Calculated properties

We ran DFT (r2SCAN) on tin at the (10-12)[1-210] symmetric tilt grain boundary in hcp ruthenium (Ru substitutional site, 2.9 Å off the boundary plane, 1 solute/0.69 nm²) (remark: this method missed its lab check) and found that its segregation energy from a substitutional site in bulk Ru (negative if bound) is -0.23 eV.
When interfacial W in the Ru(0001)/bcc-Ta(110) coincidence-lattice supercell (substituting on the most open Ru site, one solute atom per 0.76 nm², matched at 6:5 surface cells, rotated by 19.5°, Ta strained by 0.2% and -1.8%) is calculated with DFT (r2SCAN) (remark: not checked against measurements; an idealized interface, with no sites tried inside the Ta), the segregation energy from a substitutional site in bulk Ru (negative if bound) is 0.33 eV.
We ran DFT-PBEsol on interfacial W in the Ru(0001)/β-Si3N4(0001) coincidence-lattice supercell (interfacial solute density of one atom per 1.58 nm², 25:3 surface cells in coincidence at 30°, Si3N4 side strained by 2.6% and 2.6%) (remark: not checked against measurements; an idealized interface, with no sites tried inside the Si3N4) and found that its segregation energy from a substitutional site in bulk Ru (negative if bound) (most stable site) is -0.52 eV.
When titanium segregated at the Ru(0001)∥TiN(001) coincidence interface (interfacial solute density of one atom per 1.01 nm², 16:11 surface cells in coincidence at 4.3°, TiN side strained by 3.1% and -0.2%) is calculated with DFT-PBEsol (remark: not checked against measurements; an idealized interface, with no sites tried inside the TiN), the segregation energy from a substitutional site in bulk Ru (negative if bound) (most stable site) is -0.80 eV.
We ran DFT (r2SCAN) on Co at the coincidence interface of Ru(0001) with N-terminated WC-type TaN(0001) (substituting on the most open Ru site, one solute atom per 1.01 nm², matched at 16:13 surface cells, rotated by 13.9°, TaN strained by 2.2% and 2.2%) (remark: not checked against measurements; an idealized interface, with no sites tried inside the TaN) and found that its segregation energy from a substitutional site in bulk Ru (negative if bound) is -0.06 eV.
We ran DFT (r2SCAN) on Mn at the coincidence interface of Ru(0001) with Si-terminated 3C-SiC(111) (substituting for Ru 1.2 Å from the interface plane, one solute atom per 0.76 nm², matched at 4:3 surface cells, rotated by 30°, SiC strained by 1.4% and 1.4%) (remark: not checked against measurements; an idealized interface, with no sites tried inside the SiC) and found that its segregation energy from a substitutional site in bulk Ru (negative if bound) is -0.16 eV.
We ran DFT (r2SCAN) on Ti-segregated Ru(0001)/α-quartz SiO2(0001) coincidence interface, O-terminated (ground-state interstitial site, one solute per 0.82 nm² of interface, 13:4 surface-cell match, rotation angle 13.9°, SiO2 under -0.9% and -0.9% in-plane strain) (remark: not checked against measurements; an idealized interface, with no sites tried inside the SiO2; an atom of the other material was displaced) and found that its segregation energy from a substitutional site in bulk Ru (negative if bound) is -3.35 eV.